{"compound": "6-layer stack of BN in Ab Bc Ca Bc Ab Bc stacking", "system": "registry given bottom first, anions in caps", "method": "HSE06 on r²SCAN+rVV10 geometries", "remark": "not checked against measurements", "mean electrostatic potential at layer 2's atoms minus layer 1's (from the bottom) [mV]": 134.6, "mean electrostatic potential at layer 3's atoms minus layer 2's (from the bottom) [mV]": 115.7, "mean electrostatic potential at layer 4's atoms minus layer 3's (from the bottom) [mV]": -115.0, "mean electrostatic potential at layer 5's atoms minus layer 4's (from the bottom) [mV]": -116.8, "mean electrostatic potential at layer 6's atoms minus layer 5's (from the bottom) [mV]": 87.6}
{"compound": "6-layer stack of WSe2 in AbA BcB CaC AbA CaC AbA stacking", "system": "registry given bottom first, anions in caps", "method": "r²SCAN+rVV10", "remark": "not checked against measurements", "mean electrostatic potential at layer 2's atoms minus layer 1's (from the bottom) [mV]": -40.1, "electron transfer upward from layer 1 to layer 2 [×10¹² cm⁻²]": 1.34, "mean electrostatic potential at layer 3's atoms minus layer 2's (from the bottom) [mV]": -48.7, "electron transfer upward from layer 2 to layer 3 [×10¹² cm⁻²]": 1.45, "mean electrostatic potential at layer 4's atoms minus layer 3's (from the bottom) [mV]": -47.7, "electron transfer upward from layer 3 to layer 4 [×10¹² cm⁻²]": 1.47}
{"compound": "4-layer GaSe stack in AbbA BccB CaaC BccB stacking order", "system": "registry given bottom first, anions in caps", "method": "HSE06 on r²SCAN+rVV10 geometries", "remark": "not checked against measurements", "mean electrostatic potential at layer 2's atoms minus layer 1's (from the bottom) [mV]": -7.4, "mean electrostatic potential at layer 3's atoms minus layer 2's (from the bottom) [mV]": -15.8, "mean electrostatic potential at layer 4's atoms minus layer 3's (from the bottom) [mV]": 7.7}
{"compound": "MoS2 multilayer of 6 layers in AbA CaC AbA CaC AbA BcB order", "system": "registry given bottom first, anions in caps", "method": "r²SCAN+rVV10", "remark": "not checked against measurements", "mean electrostatic potential at layer 2's atoms minus layer 1's (from the bottom) [mV]": 61.5, "electron transfer upward from layer 1 to layer 2 [×10¹² cm⁻²]": -1.80, "mean electrostatic potential at layer 3's atoms minus layer 2's (from the bottom) [mV]": -53.8, "electron transfer upward from layer 2 to layer 3 [×10¹² cm⁻²]": 1.79, "mean electrostatic potential at layer 4's atoms minus layer 3's (from the bottom) [mV]": 54.2, "electron transfer upward from layer 3 to layer 4 [×10¹² cm⁻²]": -1.81}
{"compound": "5-layer stack of InSe in AbbA BccB CaaC BccB AbbA stacking", "system": "registry given bottom first, anions in caps", "method": "HSE06 on r²SCAN+rVV10 geometries", "remark": "not checked against measurements", "mean electrostatic potential at layer 2's atoms minus layer 1's (from the bottom) [mV]": 14.0, "mean electrostatic potential at layer 3's atoms minus layer 2's (from the bottom) [mV]": 0.9, "mean electrostatic potential at layer 4's atoms minus layer 3's (from the bottom) [mV]": -0.9, "mean electrostatic potential at layer 5's atoms minus layer 4's (from the bottom) [mV]": -14.0}